amorphous gallium-zinc oxide (5:1 Ga:Zn), Ga atom (neighbours O at 1.85, 1.86 and 1.88 Å; H at 1.55 Å; nearest metal Zn at 2.98 Å; 1.55 Å from the defect) at interstitial H (charge -1; as H on metal; nearest metals Ga at 1.5 Å, Zn at 2.0 Å, Ga at 3.0 Å, Ga at 3.3 Å and Ga at 3.3 Å) | r2SCAN ΔSCF (remark: not checked against measurements; a learned potential made the glass; usually not the lowest form at this charge; includes a lasting rearrangement of the glass; without the cell's charged background, about 0.2 eV higher per unit of positive charge) | core-level Ga 2p binding-energy shift (relative to its element's mean in the defect-free film): -0.03 eV